First-principles data

PrO(NO3) (space group No. 39) | r2SCAN+rVV10 | volume per atom 13.1 Å3/atom
Y3CoCu2 (space group No. 62) | DFT-r2SCAN | shortest Co–Cu bond length 2.38 Å | shortest Y–Co bond length 2.77 Å
AgGaGeTe4 (space group I-4) | r2SCAN+rVV10 | shortest Ge–Te bond length 2.61 Å | shortest Ga–Te bond length 2.64 Å | shortest Ag–Te bond length 2.77 Å
C7H6BNO3 (space group No. 14) | r2SCAN+rVV10 | average net Bader charge per C atom 0.09 e | average net Bader charge per H atom 0.25 e | average net Bader charge per B atom 2.29 e | average net Bader charge per O atom -1.22 e | average net Bader charge per N atom -0.74 e
HfTaNiSi2 (space group C2/m) | DFT-r2SCAN | elastic tensor component C44 137 GPa | elastic tensor component C55 112 GPa | elastic tensor component C66 118 GPa | elastic tensor component C15 9.9 GPa | elastic tensor component C25 3.0 GPa | elastic tensor component C35 4.2 GPa
Tl2EuCl8 (space group No. 13) | r2SCAN+rVV10 | shortest Tl–Cl bond length 2.49 Å | shortest Eu–Cl bond length 2.82 Å
Ca2Ni3PtSi4 (space group No. 115) | DFT-r2SCAN | PDOS(E_F) of calcium 3d orbitals per eV per atom of Ca 0.34 | PDOS(E_F) of nickel 3d orbitals per eV per atom of Ni 0.52 | PDOS(E_F) of platinum 5d orbitals per eV per atom of Pt 0.41 | PDOS(E_F) of silicon 3p orbitals per eV per atom of Si 0.38
La4RhIn3 (space group No. 123) | DFT-r2SCAN | color coordinate L* 80 | colour parameter a* -1 | b* 3 | CIE 1976 a,b chroma 3
CdScF5 (space group No. 15) | DFT-r2SCAN | principal component of the electric field gradient at the cadmium site -9.98 ×10²¹ V/m² | electric field gradient asymmetry η at the cadmium nucleus 0.27 | principal component of the electric field gradient at the scandium site 3.55 ×10²¹ V/m² | electric field gradient asymmetry η at the scandium nucleus 0.49 | magnitude of the Sc quadrupole coupling constant 18.9 MHz | highest Sc NQR frequency 3.95 MHz
Rb2Mg3F8 (space group No. 12) | DFT-r2SCAN | energy separation ΔE to the next valence band 0.00 eV
NaCu4Sb2 (space group No. 166) | DFT-r2SCAN | N(E_F) 0.24 per eV per atom
C28H46Li2N4 (space group No. 2) | r2SCAN+rVV10 | shortest C–H bond length 1.08 Å | first-neighbor distance r(C–C) 1.37 Å | shortest C–N bond length 1.46 Å | shortest Li–N bond length 2.11 Å